Calculated properties

Formula	Space group	System	Functional	Remark	Energy relative to the Cm order with 50% unlike pairs [meV/atom]
Li3AsSSe3	Amm2	Cm order with 42% unlike pairs	mBEEF	doubtful: it includes the strain energy of another functional's geometry	181.1
HgAg2GeSeTe3	Ama2, no. 40	-	r2SCAN	-	6.503
SnAg2MgTe3Se	Amm2, no. 38	Cm ordered phase, 42% dissimilar pairs	PBEsol	-	6.371
Sn4SeS3	P-1, no. 2	-	r²SCAN0	doubtful: it includes the strain energy of another functional's geometry	-0.168
ZnCu2SiS3Te	Cc, no. 9	-	r2SCAN	doubtful: it includes the strain energy of another functional's geometry	23.53
Ag2CdGeSeTe3	P1	-	r2SCAN	doubtful: a label or description may not fit the structure that was computed	0.067
Ni3CoTi4	Cm, no. 8	Cm ordered phase, 25% dissimilar pairs	RPA@r²SCAN	-	1.771
PbLi2GeS3Se	Cmm2, no. 35	Cm ordered phase, 44% dissimilar pairs	N12-SX	doubtful: it includes the strain energy of another functional's geometry	1.473
Si2GeC3	Cm, no. 8	Cm ordered phase, 33% dissimilar pairs	PBEsol	-	6.094